DFT results

Formula, Space group, Method, Result
Ti2RuPdSb2, "I-42d, no. 122", r²SCAN, E(VB) − E(VB−1) 0.00 eV
Ni2PdSn4, "R-3m, no. 166", r²SCAN, principal component of the electric field gradient at the nickel site -1.26 ×10²¹ V/m²; Ni quadrupolar asymmetry parameter η_Q 0.00; absolute value of the nuclear quadrupole coupling constant of nickel 4.92 MHz; position of the highest-frequency peak in the nickel NQR spectrum 2.46 MHz; principal component of the electric field gradient at the palladium site -9.19 ×10²¹ V/m²; Pd quadrupolar asymmetry parameter η_Q 0.00